InAl3O6 in Cm, +0.8% biaxial strain in the (001) plane by GGA-PBEsol => volume 10.1 A^3/atom